CuO2Zn in R-3m; GGA-PBE; density of states within about 0.2 eV of the Fermi energy 0.548 states/eV per atom; average band velocity magnitude at EF 2.348 10⁵ m/s; spin polarization near the Fermi level -87.07 %; largest atomic spin magnetic moment 0.586 μB
Ni2AlFe in P4/mmm, on the lattice of Ni2MnFe; GGA-PBE; density of states within about 0.2 eV of the Fermi energy 0.749 states/eV per atom; average band velocity magnitude at EF 3.324 10⁵ m/s; spin polarization near the Fermi level -44.75 %; largest atomic spin magnetic moment 2.757 μB
La2PtTiO6 in P4/mmm, at 6 GPa; PBE+U; density of states within about 0.2 eV of the Fermi energy 0.233 states/eV per atom
Fe5Ni in Cmmm, ε_[100] = -0.5%, uniaxial; GGA-PBEsol; density of states within about 0.2 eV of the Fermi energy 1.038 states/eV per atom; spin polarization near the Fermi level 14.24 %; largest atomic spin magnetic moment 2.343 μB; energy relative to the unstrained structure 0.083 meV per atom; uniaxial tensile stress (negative in compression) -0.640 GPa
AsCu6P3 in R-3m; PW91 (remark: doubtful); density of states within about 0.2 eV of the Fermi energy 0.599 states/eV per atom
AlSi2Y2 in Immm, ε_[010] = +3%, uniaxial; GGA-PBEsol; density of states within about 0.2 eV of the Fermi energy 0.492 states/eV per atom; energy relative to the unstrained structure 4.082 meV per atom; uniaxial tensile stress (negative in compression) 2.500 GPa
MoSi2Ti in Pmm2; MS2; density of states within about 0.2 eV of the Fermi energy 0.432 states/eV per atom; average band velocity magnitude at EF 5.568 10⁵ m/s
Heusler MnNi2Ge in Fm-3m, +3% uniaxial strain along [001]; GGA-PBEsol; density of states within about 0.2 eV of the Fermi energy 0.665 states/eV per atom; average band velocity magnitude at EF 3.964 10⁵ m/s; spin polarization near the Fermi level -25.61 %; largest atomic spin magnetic moment 3.240 μB; energy relative to the unstrained structure -0.244 meV per atom; uniaxial tensile stress (negative in compression) -0.228 GPa
CuS2V in P-3m1; DFT-LDA (remark: not the ground state); density of states within about 0.2 eV of the Fermi energy 1.023 states/eV per atom; average band velocity magnitude at EF 1.368 10⁵ m/s; spin polarization near the Fermi level 81.27 %; largest atomic spin magnetic moment 1.772 μB
MoNa2O4V in C2/m, +3% biaxial strain parallel to (010); GGA-PBEsol (remark: doubtful); density of states within about 0.2 eV of the Fermi energy 0.385 states/eV per atom; spin polarization near the Fermi level 3.78 %; largest atomic spin magnetic moment 1.443 μB; energy relative to the unstrained structure 14.67 meV per atom; mean in-plane stress (negative in compression) 7.660 GPa
AgCuNiBi in F-43m; GGA-PBE; density of states within about 0.2 eV of the Fermi energy 0.357 states/eV per atom; average band velocity magnitude at EF 5.915 10⁵ m/s
MoReS4, 2D sheet; GGA-PBEsol; density of states within about 0.2 eV of the Fermi energy 0.506 states/eV per atom
CGe4Si4Sn in Imm2; GGA-PBE; density of states within about 0.2 eV of the Fermi energy 0.112 states/eV per atom
InB3N4 in P-6m2; DFT-LDA; density of states within about 0.2 eV of the Fermi energy 0.072 states/eV per atom
NbS6W2, 2D sheet, +2% in-plane biaxial strain; GGA-PBEsol; density of states within about 0.2 eV of the Fermi energy 0.294 states/eV per atom; energy relative to the unstrained structure 11.31 meV per atom; average in-plane stress (tensile positive) 3.086 N/m
HfN4Sc3 in Pm-3m, ε_[001] = +1.5%, uniaxial; WC; density of states within about 0.2 eV of the Fermi energy 0.150 states/eV per atom
Co2Ge2Sm in I4/mmm, (001)-plane biaxial strain: -2.4%, cell clamped out of plane; GGA-PBEsol; density of states within about 0.2 eV of the Fermi energy 1.907 states/eV per atom; spin polarization near the Fermi level 73.59 %; largest atomic spin magnetic moment 5.356 μB; energy relative to the unstrained structure 17.91 meV per atom; mean in-plane stress (negative in compression) -7.724 GPa
CHfMo2N2 in I4/mmm; GGA-PBE; density of states within about 0.2 eV of the Fermi energy 0.579 states/eV per atom
beta-BMn, +3% biaxial strain parallel to (001); GGA-PBEsol; density of states within about 0.2 eV of the Fermi energy 0.539 states/eV per atom; spin polarization near the Fermi level 26.53 %; largest atomic spin magnetic moment 1.898 μB; mean in-plane stress (negative in compression) 15.74 GPa
CsCl-type RhMg in Pm-3m; SCAN; density of states within about 0.2 eV of the Fermi energy 0.485 states/eV per atom
Se2Ti, 2D sheet; LDA (VWN); density of states within about 0.2 eV of the Fermi energy 0.316 states/eV per atom
Ca2NbO6Ti in P4/mmm; LAK; density of states within about 0.2 eV of the Fermi energy 0.212 states/eV per atom
Nb2MnB2 in P4/mbm, spins ferromagnetic; GGA-PBEsol; density of states within about 0.2 eV of the Fermi energy 0.537 states/eV per atom; spin polarization near the Fermi level 29.66 %; largest atomic spin magnetic moment 0.455 μB
HfSTe3W in P3m1; GGA-PBE; density of states within about 0.2 eV of the Fermi energy 0.329 states/eV per atom